HSE06 run on tetragonal Ga3NiSr (#107) finished: calculated E_g = 0.00 eV